Formula & Space group & Case & Theory & Result \\
\hline
MnPbF₆ & P1̄ & in the unit cell of MnSnF₆ & HSE06 & Γ-point frequency of the computational cell's topmost phonon branch 617.9 cm-1; highest spin magnetic moment among all atomic sites 2.664 μ_B \\
CoPt8 & I4/mmm & -0.75% biaxial strain in the (001) plane & MEAM (force field) & mean atomic volume 14.7 A^3/atom \\